Compound	Functional	Remark	Result
bulk diffusion of O in Cu	DFT (PBEsol)	the same calculation in r2SCAN missed its lab check	Q = E$_f$ + E$_m$ (E$_f$ = 0 if no defect must form) 0.57 eV
chlorine diffusing along a symmetric Σ3 (111)[1-10] tilt grain boundary in BCC molybdenum	RPBE	the same calculation in r2SCAN missed its lab check	activation energy for diffusion along [1-10] (including any defect formation energy) 1.40 eV; activation energy for diffusion along [11-2] (including any defect formation energy) 1.42 eV; minimum activation energy over directions, referenced to bulk diffusion -1.59 eV; E$_a$,gb(min) − E$_a$,bulk + ΔE$_{seg}$ -3.21 eV